Formula & Space group & Case & Method & Calculated band gap [eV] \\
\hline
C29H23OP & Cc & at 1 GPa & rVV10 & 3.39 \\